Computed values

Rb2PtCl6 in Fm-3m, p-type carriers | HSE06 with spin–orbit coupling | S (600 K, doping 1e+18 cm⁻³) 785 μV K⁻¹ | S (600 K, doping 1e+19 cm⁻³) 587 μV K⁻¹ | S (600 K, doping 1e+20 cm⁻³) 388 μV K⁻¹ | S (600 K, doping 1e+21 cm⁻³) 187 μV K⁻¹
LaMg4Ir in Pmma | r²SCAN | ηQ(La) 0.42 | Vzz(Ir) 22.5 ×10²¹ V/m² | ηQ(Ir) 0.46
Mn3In2O8 in P-1 | r²SCAN+U | energy above hull (E_hull) 59 meV/atom | electronic density of states at the Fermi level N(EF) 0.21 per eV per atom | bare electronic specific heat coefficient γ 6.5 mJ/(mol K²) | D_calc 5.85 g/cc
Mn2AuN in P21/m | r²SCAN with spin–orbit coupling | orbital moment μL of Au for spins parallel to [1 0 −0.12] 0.012 μ_B | orbital moment μL of N for spins parallel to [1 0 −0.12] -0.001 μ_B | orbital moment μL of Au for spins parallel to [1 0 0.89] 0.002 μ_B | orbital moment μL of N for spins parallel to [1 0 0.89] -0.003 μ_B
PdAu2Ga6 in Immm | r²SCAN | Vzz(Au) 1.04 ×10²¹ V/m² | ηQ(Au) 0.75 | modulus of the gold nuclear quadrupole coupling e²Qq/h 13.7 MHz | highest NQR transition frequency for Au 7.45 MHz
Tl2MnCl3F in Immm | r²SCAN with spin–orbit coupling | orbital magnetic moment of manganese with spins along c 0.003 μ_B | orbital moment μL of Mn for spins parallel to [1 0.02 0] 0.004 μ_B
Cu4Au2Zn in I4/mmm | r²SCAN | Vzz(Au) 16.4 ×10²¹ V/m² | ηQ(Au) 0.41
SrHfSi3O9 in P-6c2, Gd at the Sr position (Gd_Sr), under the most favorable growth conditions for the defect | r²SCAN with HSE06 band edges | formation energy ΔEf with the Fermi level at the center of the bandgap 0.29 eV
B-type Dy2O3, Y at the Dy position (Y_Dy), Wyckoff position 4i (0.47, 0, 0.19), at the chemical potential limit that most favours the defect | r²SCAN with HSE06 band edges (remark: further charges may be stable) | formation energy ΔEf with the Fermi level at the center of the bandgap 0.01 eV
MnRhSbO6 in C2/c | r²SCAN+U | ρλ product along the least favorable axis 62.4 ×10⁻¹⁶ Ω m² | transport spin polarization 100 %
F-43m InSb(111)A on Fm-3m ZrO2(111) | r²SCAN+rVV10 | interfacial dipole shift 0.69 eV
WMo2Se4S2 in P3m1 | r²SCAN with spin–orbit coupling (remark: The undoped crystal's own electrons and holes change the coefficient by 10 μV/K or more up to 10¹⁹ per cm³ at 900 K, and the second set's often at heavier doping and lower temperature too. Those values hang on the gap, and on giving electrons and holes the same relaxation time. r2SCAN usually makes a gap too narrow. HSE06 gives these bands a gap of 1.13 eV) | intrinsic Seebeck coefficient along the c axis at 600 K 812 μV K⁻¹ | intrinsic Seebeck coefficient along the c axis at 900 K 421 μV K⁻¹
Zr2MnNi9 in P4/mmm | r²SCAN with spin–orbit coupling | orbital magnetic moment of manganese with spins along c 0.015 μ_B | orbital moment per Mn atom (M ∥ a) 0.014 μ_B
BaUS3 in Pnma | r²SCAN+rVV10 | centroid of the occupied S 3p PDOS (E_VBM = 0) -2.89 eV
vacancy-ordered double perovskite Cs2PdI6 | HSE06 with spin–orbit coupling | 300 K conductivity-to-relaxation-time ratio (undoped) 0.0015 ×10¹⁸ per Ω m s | 600 K conductivity-to-relaxation-time ratio (undoped) 0.21 ×10¹⁸ per Ω m s | 900 K conductivity-to-relaxation-time ratio (undoped) 1.4 ×10¹⁸ per Ω m s
KFe(SeO4)2 in C2/m | r²SCAN with spin–orbit coupling | MAE per unit volume 0.087 MJ/m³ | magnetocrystalline anisotropy (MCA) 0.098 meV per magnetic atom
Sr2Ag3AuSn4 in P-4m2 | r²SCAN | Vzz(Au) -2.83 ×10²¹ V/m² | ηQ(Au) 0.00
Ba2BiMnS5 in Cmc2_1 | r²SCAN+rVV10 | 1D u_rms(Ba) at 298 K 0.106 Å | 1D u_rms(Bi) at 298 K 0.110 Å | 1D u_rms(Mn) at 298 K 0.109 Å | 1D u_rms(S) at 298 K 0.115 Å
Ba2AsTe4 in P2_1/m | r²SCAN+rVV10 | elastic tensor component C46 -0.5 GPa
Sr2Pd6AuGe in C2/m | r²SCAN | Vzz(Au) -33.1 ×10²¹ V/m² | ηQ(Au) 0.25
CeOs4P12 in Im-3 | r²SCAN | Vzz(Os) 16.0 ×10²¹ V/m² | ηQ(Os) 0.00 | modulus of the osmium nuclear quadrupole coupling e²Qq/h 332 MHz | highest NQR transition frequency for Os 166 MHz
Y2FeAuC in P4/mmm | r²SCAN | modulus of the gold nuclear quadrupole coupling e²Qq/h 27.9 MHz | highest NQR transition frequency for Au 14.0 MHz
SrCu2SiS4 in I-42m | r²SCAN | 1D u_rms(Sr) at 0 K 0.047 Å | 1D u_rms(Cu) at 0 K 0.058 Å | 1D u_rms(Si) at 0 K 0.047 Å | 1D u_rms(S) at 0 K 0.053 Å
ErH2 on ZnO(10-10) | r²SCAN with HSE06 band edges (remark: this method failed its lab check; 4f levels left out) | Schottky barrier height for electrons -0.07 eV
CeSnOS2 in P4/nmm | r²SCAN | ⟨q_Bader⟩(Ce) 2.17 e | ⟨q_Bader⟩(Sn) 1.24 e | ⟨q_Bader⟩(O) -1.26 e | ⟨q_Bader⟩(S) -1.07 e
BaAuSe2 in P4mm, 197Au Mössbauer spectrum | r²SCAN+rVV10 | QS(Au) 1.97 mm/s | Vzz(Au) 18.6 ×10²¹ V/m² | ηQ(Au) 0.00
Pr3OsI3 in P2_1/m, Mössbauer hyperfine parameters of 189Os | r²SCAN+rVV10 | nuclear quadrupole coupling constant of osmium -6.60 mm/s | Vzz(Os) -9.27 ×10²¹ V/m² | ηQ(Os) 0.32
LaMg9Pt2 in I4_1/amd | r²SCAN | Vzz(Pt) 4.42 ×10²¹ V/m² | ηQ(Pt) 0.95
MnPt5Sn in P4/mmm | r²SCAN with spin–orbit coupling | MAE per unit volume 2.44 MJ/m³ | magnetocrystalline anisotropy (MCA) 1.8 meV per magnetic atom | anisotropy field Ba 14 T | magnetic hardness parameter κ 4.04 | upper bound on (BH)_max 37 kJ/m³
P2Te4O13 in P21/c | r²SCAN+rVV10 and r²SCAN | Frohlich constant for electrons 6.83 | hole Fröhlich coupling constant 4.62 | hole-polaron binding energy Eb 292 meV
Y2Mo3O12 in P-42_1m | r²SCAN | m*_pol (electron) 5.3 mₑ
Rb3FeO3 in C2/m | r²SCAN | Weiss constant θ -257 K